Simulation summary

r2SCAN run on MnMoTiW (space group F-43m, #216) finished: d ln M/d ln V = 5.82, bulk modulus B = 199 GPa
HSE06 run on Na2Bi2US6 (space group C2/m) finished: calculated minimum direct energy gap = 2.56 eV
r2SCAN run on Ge3Ru2Tm3 (space group Cmcm, #63) finished: mean Tm Bader volume = 16.0 Å³, mean Ru Bader volume = 21.5 Å³, mean Ge Bader volume = 21.0 Å³
r²SCAN+rVV10 run on BaPdSb (space group I4_1md, #109) finished: ε_1 at 633 nm = -0.75, ε″(633 nm) = 9.0
r2SCAN run on CoGe (space group P6/mmm, #191) finished: 3d-projected electron count per Co site in the occupied bands = 8.0, band center ε_3d − E_F of occupied Co states = -1.91 eV, 4s-projected electron count per Ge site in the occupied bands = 1.5, band center ε_4s − E_F of occupied Ge states = -9.27 eV, 4p-projected electron count per Ge site in the occupied bands = 2.8, band center ε_4p − E_F of occupied Ge states = -4.15 eV
r2SCAN run on CuGa2O10Se3 (space group Pmna, #53) finished: CBM effective mass = 17.00 mₑ
r2SCAN run on AlB2-type CaSi2 finished: reflectivity for light of wavelength 450 nm = 23 %, reflectivity for light of wavelength 550 nm = 55 %, reflectivity for light of wavelength 633 nm = 71 %, reflectivity for light of wavelength 650 nm = 73 %
r2SCAN run on Co6Ge6Zr (space group Immm, #71) finished: V_zz(Zr) = -7.47 ×10²¹ V/m², EFG asymmetry parameter η at the Zr site = 0.13, magnitude of the Zr quadrupole coupling constant = 31.8 MHz, highest Zr NQR frequency = 9.50 MHz
r2SCAN run on Zr2Co2Ir2ZnIn (space group P-4m2) finished: 4d-projected electron count per Zr site in the occupied bands = 3.2, band center ε_4d − E_F of occupied Zr states = -2.67 eV, 3d-projected electron count per Co site in the occupied bands = 7.9, band center ε_3d − E_F of occupied Co states = -1.82 eV, 5d-projected electron count per Ir site in the occupied bands = 8.1, band center ε_5d − E_F of occupied Ir states = -2.76 eV
r2SCAN run on IrPd (space group Pmmn, #59) finished: reflectivity for light of wavelength 450 nm = 75 %, reflectivity for light of wavelength 550 nm = 78 %, reflectivity for light of wavelength 633 nm = 79 %, reflectivity for light of wavelength 650 nm = 79 %
HSE06 run on Br8CsFe2Mn (space group Cm, #8) finished: calculated minimum direct energy gap = 1.54 eV
r2SCAN run on Al2CuSiSr (space group I4mm, #107) finished: plasma frequency ω_p = 4.45 eV, √⟨v_F²⟩ = 7.79 ×10⁵ m/s, product of resistivity and mean free path = 20.6 ×10⁻¹⁶ Ω m², smallest intraband plasma frequency = 2.43 eV, largest principal value of ω_p = 5.17 eV, ρ × λ (best axis) = 15.4 ×10⁻¹⁶ Ω m²
r2SCAN run on LaFe2GeSi (space group I4mm) finished: iron site moment = 2.76 μB, germanium site moment = -0.07 μB, silicon site moment = -0.07 μB
r²SCAN+U run on Co2Fe3NbO24P6 (space group R3, #146) finished: bulk modulus = 139 GPa
r2SCAN run on B2Ba2MgS6 (space group C2/m, #12) finished: Pugh ratio (K/G) = 2.38, longitudinal elastic wave velocity (v_l) = 4.51 km/s, transverse speed of sound = 2.34 km/s, Debye velocity = 2.62 km/s, Debye characteristic temperature = 276 K, minimum lattice contribution to the thermal conductivity = 0.64 W m-1 K-1
r²SCAN+rVV10 run on GeI2Pr2 (space group P-3m1, #164) finished: hole effective mass in the ab plane = 0.79 mₑ, m_h* along c = 7.5 mₑ